Simulation summary

When YAg₃Ge (space group P4mm) is calculated with DFT-HSE06, the bulk modulus is 73 GPa.

When MgCdHg2S4 (space group Pm) is calculated with SOGGA11, the mean electronic relative permittivity is 5.539 and the long-wavelength refractive index (mean over directions) is 2.353.

We ran DFT-PBEsol on GaAlB₂N₄ (space group Amm2) (-2.25% biaxial strain in the (001) plane) and found that its energy relative to the unstrained cell is 13.55 meV/atom and its mean in-plane stress, positive in tension is -11.76 GPa.

We ran DFT-HSE06 on Ni2B (space group I4/mcm) (at 8 GPa) (remark: without LO-TO splitting) and found that its highest zone-center phonon is 489 cm⁻¹.

When VInPF₆ (space group P3) is calculated with PBEsol+DMFT, the computed band gap is 3.6 eV.

We ran DFT-r2SCAN on In₅GaSb₆ (space group C222) and found that its formation energy is -0.2 eV per atom.

We ran rVV10 on SrIn₂I₄ (space group C2/m) (-2.4% biaxial strain in the (010) plane) and found that its volume is 41 Å³ per atom.

We ran PET-MAD-S 1.6 (machine-learned potential) on WCu4 (space group I4/mmm) and found that its formation energy is 0.2 eV per atom.

When TiNi₂ (space group Cmcm) is calculated with r2SCAN+rVV10, the volume is 12 Å³ per atom.

We ran PET-MAD-S 1.6 (machine-learned potential) on Ta₃RuN₄ (space group P-3m1) and found that its volume is 10 Å³ per atom.

We ran DFT-r2SCAN on MgZn₃Ge₄O₁₂ (space group C2) and found that its mean electronic relative permittivity is 3.582 and its long-wavelength refractive index (mean over directions) is 1.893.

When InGaPSb (space group Cm) is calculated with DFT-PBEsol, the formation energy is -0.2 eV per atom.

We ran DFT-PBEsol on L21 ZrPd₂Al (+3% biaxial strain in the (001) plane) (remark: without LO-TO splitting) and found that its highest zone-center phonon is 270 cm⁻¹.

We ran DFT-r2SCAN on Hf2PtPd (space group Cmmm) and found that its volume is 18 Å³ per atom.

When HfSnGe₂O₈ (space group Cm) is calculated with HSE03, the lowest optical phonon at the zone centre (negative if imaginary) is 90.81 cm⁻¹.

When Al₅As₄Sb (space group I-4m2) is calculated with DFT-r2SCAN, the formation energy is -0.5 eV per atom.